{"formula": "a shorted capacitor of polar (Pca21) HfO2 (111) between V-ended VN(111) electrodes", "case": "6 cation planes thick, rock-salt VN strained to fit the film, abrupt single-domain model, polarization counted from cubic fluorite", "xc": "LDA on r2SCAN+rVV10 geometries", "remark": "the same calculation in HSE06 missed its lab check; the electrode is strained by up to 7.3%; an electrode reconstructed", "electron barrier (interface that the polarization points away from) [eV]": 1.11, "electron barrier (interface that the polarization points toward) [eV]": 1.25, "hole barrier (interface that the polarization points away from) [eV]": 3.18, "hole barrier (interface that the polarization points toward) [eV]": 3.04}
{"formula": "gaseous HfI4", "case": "10 Pa in 100 Pa of N2", "xc": "unimolecular rate theory on ωB97M(2)//PBE0-D3(BJ)", "remark": "the same calculation in ωB97M-V missed its lab check on main-group rates", "log10 of an upper bound on the total one-step unimolecular decomposition rate in s⁻¹ (100 °C)": -33.0, "log10 of an upper bound on the total one-step unimolecular decomposition rate in s⁻¹ (200 °C)": -22.6, "log10 of an upper bound on the total one-step unimolecular decomposition rate in s⁻¹ (300 °C)": -16.1, "log10 of an upper bound on the total one-step unimolecular decomposition rate in s⁻¹ (400 °C)": -11.7}
{"formula": "reaction H₃PO₄ + SiF₂(OH)(NHSiH₃) → SiH₃(NH₂) + SiF₂(OH)(OP(O)(OH)₂) in water", "case": "undissociated molecules at 1 mol/L in pure water, no explicit solvent", "xc": "ωB97M-V/C-PCM//B3LYP-D4", "remark": "checked against only a few measurements", "Gibbs energy of reaction at 25 °C [kJ/mol]": -14.2}
{"formula": "reactant complex of the gas-phase reaction MoF6 + cyclo[NHSiH2NHSiH2] → Mo(cyclo[NSiH2NHSiH2])F5 + HF", "case": "singlet; second reactant: a molecular model of a silazane ring of two Si; surface modeled: silicon nitride", "xc": "PW6B95-D3(BJ)//ωB97X-D3(BJ)", "remark": "not checked against measurements; a structure keeps a stray imaginary mode", "enthalpy at 298 K relative to the separated reactants [kJ/mol]": -39.4}
{"formula": "N-doped 3C-SiC (F-43m) with 6.25% of the C sites substituted (3.0×10²¹ cm⁻³)", "case": "periodic array of neutral dopants, at the undoped r2SCAN lattice, no spin-orbit coupling", "xc": "HSE06 on r2SCAN geometries", "remark": "this method missed its lab check", "calculated change in the band gap (undoped host with as many electrons in jellium) [eV]": -0.108, "optical effective mass (undoped host with as many electrons in jellium) [m_e]": 0.392, "unscreened plasma energy (undoped host with as many electrons in jellium) [eV]": 3.26}
{"formula": "pristine ruthenium (0001) substrate", "case": "C atom (in CH3; bonded to 3 H, and to 3 Ru of the surface) of reacted AlMe2Cl (split into CH3Al (on Ru), CH3 (on Ru) and Cl (on Ru)), coverage 0.99 per nm²", "xc": "r2SCAN on r2SCAN+rVV10 geometries", "remark": "other products may be lower", "Bader charge of C (ground state) [e]": -0.47, "Bader charge of C (with the core hole, counting its charge) [e]": -1.19, "adsorbate's gain of Bader electrons with the core hole (which overstates the charge transfer)": 0.70}
{"formula": "clean (110) surface of molybdenum", "case": "inhibitor layer of butyltrihydroxysilane (bound by Si(nBu)(OH)3 → SiC4H11O3* + ½ H2), 1.54 nm² cell, 0.7 molecules per nm²", "xc": "r2SCAN+rVV10", "mean length of the O-Mo bonds to the surface [Å]": 2.26, "mean Bader charge of a molecule's largest adsorbed fragment [e]": -0.76, "change in the cell's dipole moment from the uninhibited surface (positive if its positive end points outward) [e Å]": 0.57}
{"formula": "B2 ScCd", "sg": "Pm-3m", "case": "r2SCAN structure", "xc": "GGA-PBEsol", "product ρλ of resistivity and mean free path (constant mean free path) [×10⁻¹⁶ Ω m²]": 11.5}
{"formula": "SiHI3 adsorbed on Si-terminated TaSi2(10-12)", "xc": "r2SCAN+rVV10//rev-vdW-DF2", "remark": "the same calculation in rev-vdW-DF2 missed its lab check", "adsorption energy (negative if bound) [eV]": -0.64, "formation energy (against HI(g), SiH4(g) and H2(g)) [eV]": -2.74}
{"formula": "TiNCl₂* dissociation to TiNCl* + Cl* on the TiN(100) surface exposing both N and Ti", "xc": "r2SCAN+rVV10//rev-vdW-DF2", "remark": "this method puts whole depositions too far uphill", "reaction energy (each species adsorbed separately) [eV]": 1.09}
{"formula": "the gas-phase dissociation BH2Br⁺ → BH2 + Br⁺", "xc": "ωB97M-V//ωB97X-D3(BJ)", "remark": "not checked against measurements", "dissociation energy at 0 K [eV]": 5.56}
{"formula": "substitutional H on an O site (H_O) in low-density amorphous InGaZnO₄ (4.75 g/cm³)", "case": "charge +1, with H bonded to Ga at 1.71 Å, In at 2.06 Å, and 2.65 Å from the nearest O", "xc": "r²SCAN", "remark": "a learned potential made the glass; this method's wavenumbers just missed their lab check", "highest harmonic wavenumber of H [cm-1]": 1357, "Bader charge of H [e]": -0.48}
{"formula": "baddeleyite-type hafnia", "case": "interstitial Au atom, net spin 0 μB at charge +1 and 1 μB at charge 0", "xc": "DD-r2SCAN", "remark": "one charge is never the lowest (negative U); such values missed their lab check", "vertical emission energy if radiative (electron capture at charge +1) [eV]": 0.79, "vertical photoionization energy (electron release from charge 0) [eV]": 3.26}
{"formula": "ZrCuGeAs", "sg": "P4/nmm", "case": "r2SCAN structure", "xc": "r2SCAN with spin–orbit coupling + Boltzmann transport with a constant mean free path", "remark": "not checked against measurements", "transverse orbital magnetoresistance Δρ/ρ (averaged over three axes, with field times mean free path at 100 T nm) [%]": 4.4, "transverse orbital magnetoresistance Δρ/ρ (averaged over three axes, with field times mean free path at 1000 T nm) [%]": 130, "longitudinal orbital magnetoresistance Δρ/ρ (averaged over three axes, with field times mean free path at 100 T nm) [%]": 2.4, "longitudinal orbital magnetoresistance Δρ/ρ (averaged over three axes, with field times mean free path at 1000 T nm) [%]": 68}
{"formula": "slab of Pca2_1 HfO₂(001) in contact on both sides with the Si face of short-circuited NiSi₂(001) electrodes", "case": "8 cation planes thick, fluorite-type NiSi2 strained to fit the film, abrupt single-domain model, polarization counted from cubic fluorite", "xc": "RPBE on r2SCAN+rVV10 geometries", "remark": "the same calculation in r2SCAN+rVV10 missed its lab check; the electrode is strained by up to 6.7%; an electrode reconstructed; includes any change in the interface's bonding", "change in the electron barrier on polarization switching (pointing away from the electrode minus toward it) [eV]": 0.21}
{"formula": "amorphous In-Ga-O with In:Ga = 1:1", "case": "O atom (neighbours In at 2.19 Å (which has 4 O), In at 2.20 Å (5 O), In at 2.21 Å (6 O), In at 2.24 Å (5 O); 2.76 Å from the defect) at an O vacancy (charge 0; the missing O was bonded to 2 In and 1 Ga; nearest metals Ga at 1.7 Å, In at 1.9 Å, In at 2.0 Å, Ga at 3.7 Å and In at 3.7 Å), 1 eV broadening, energy scale calibrated to ZnO's measured peak", "xc": "r2SCAN with a full core hole", "remark": "such values missed their lab check; a learned potential made the glass; the structure isn't a minimum in HSE06", "onset of the O K-edge absorption (where the cross-section reaches 0.25 Mb) [eV]": 531.09, "centroid of the O K-edge absorption (over 528 to 548 eV) [eV]": 538.18, "peak energy of the O K-edge absorption (1st of 3 peaks) [eV]": 532.3, "peak energy of the O K-edge absorption (2nd of 3 peaks) [eV]": 535.9, "peak energy of the O K-edge absorption (3rd of 3 peaks) [eV]": 539.3}
{"formula": "*CH₂CHCC → *CHCHCC + *H over Cu(111)", "xc": "RPBE//rev-vdW-DF2", "remark": "not checked against measurements", "reaction energy (each species adsorbed separately) [eV]": 0.98}
{"formula": "one H2O molecule on free-standing graphene with a divacancy whose 4 rim atoms are replaced by O", "xc": "rev-vdW-DF2 on r2SCAN+rVV10 geometries", "remark": "r2SCAN+rVV10 missed its lab check on the few such cases measured; partly strain, at r2SCAN+rVV10's lattice constant", "energy relative to the free gas (at the transition state for passing through) [eV]": 4.00, "barrier to pass through the sheet from its physisorption well [eV]": 4.23}
{"formula": "gas-phase dissociative electron attachment e⁻ + ZrCl2(NEtMe) → ZrCl2 + NEtMe⁻", "xc": "ωB97M-V//ωB97X-D3(BJ)", "remark": "not checked against measurements", "thermochemical threshold energy at 0 K [eV]": 3.51}
{"formula": "polar orthorhombic ZrO₂ (space group 29) with a cation-site Ce fraction of 6.25%", "case": "(001) film at -1% biaxial strain, one quasi-random Zr30Ce2O64 cell", "xc": "r2SCAN+rVV10", "volume per cation site [Å³]": 33.92, "mean polar displacement of the anions from their fluorite sites [Å]": 0.286, "mean in-plane stress (positive if tensile) [GPa]": -4.6}
{"formula": "c-boron nitride", "case": "substitutional P on the B site, with the pure elements as reservoirs", "xc": "r2SCAN with HSE06 band edges", "remark": "an unsure finite-size correction; not checked against measurements", "formation energy with Fermi level in mid gap [eV]": 6.13, "most stable charge with Fermi level in mid gap [e]": 2}
{"formula": "gas-phase silylation reaction SiH₂Cl₂ + SiH₄ → SiH₃SiHCl₂ + H₂", "xc": "transition-state theory with Eckart tunneling on ωB97M-V//ωB97X-D3(BJ)", "remark": "not checked against measurements", "log10 of the reaction probability per collision (100 °C, high-pressure limit)": -42.3, "log10 of the reaction probability per collision (200 °C, high-pressure limit)": -34.3, "log10 of the reaction probability per collision (300 °C, high-pressure limit)": -28.9, "log10 of the reaction probability per collision (400 °C, high-pressure limit)": -25.1}
{"formula": "beta-gallium(III) oxide", "case": "N-H pair (N_O–Hᵢ), charge 0, on the O site with 3 Ga at 1.84 to 1.94 Å, atom: O with 3 Ga at 1.86 to 1.98 Å, 1.7 Å from the defect", "xc": "r2SCAN ΔSCF", "remark": "such values missed their lab check", "core-level O 1s binding-energy shift (relative to the same site in the perfect crystal) [eV]": 0.20, "core-level O 1s binding-energy shift (relative to the mean over O's sites in the perfect crystal) [eV]": 0.33, "initial-state part of the O 1s shift (relative to the same site in the perfect crystal) [eV]": 0.30, "final-state (screening) part of the O 1s shift (relative to the same site in the perfect crystal) [eV]": -0.10}
{"formula": "zinc-blende InAs", "sg": "F-43m", "case": "Ti on In's site, with the pure elements as reservoirs", "xc": "r2SCAN+rVV10 with HSE06 band edges", "remark": "not checked against measurements", "formation energy with Fermi level in mid gap [eV]": -0.24, "most stable charge with Fermi level in mid gap [e]": 1}